Simulation summary

compound & symmetry & system & theory & ionization potential [eV] \\
\hline
GaAl4PAs4 & Imm2 & (100) surface, 8.0 Å film & AM05 & 5.24 \\